polar o-phase (Pca21) HfO2 (011) film with 8 layers of metal ions and vacuum on both sides, polar axis c, with 4 H2O taken up on each face and 1 × (H⁺ taken off on the positive face and H⁺ added on the negative face) per 37 Å² cell
functional: one-shot HSE06 on r2SCAN+rVV10 orbitals and geometries
remark: not checked against measurements; rough, as the bare film leaves this phase
reaction energy ΔE_rxn for H2O uptake (per cell, bare-film reference, negative if downhill): -7.388 eV

a free-standing (011) film of 8 cation layers cut from polar orthorhombic (Pca21) Hf0.5Zr0.5O2, polar axis c, Hf and Zr in alternate planes, with 3 HCl taken up on each face per 37 Å² cell
functional: PBEsol on r2SCAN+rVV10 geometries
remark: not checked against measurements; includes the effect of the field from its faces' net charge; it may have no barrier to the lower form; rough, as the bare film leaves this phase; only metastable
ΔE_ads per HCl vs. the bare slab (exothermic if negative): -0.991 eV

polar o-phase (Pca21) ZrO2 (011) film with 8 layers of metal ions and vacuum on both sides, polar axis c, with 1 × (Cl⁻ added on the positive face and H⁺ added on the negative face) per 38 Å² cell
functional: r2SCAN+rVV10
remark: not checked against measurements; rough, as the bare film leaves this phase
reaction energy relative to the bare film per pair of charges added to the surfaces, with uptake of HCl (negative if favorable): -1.505 eV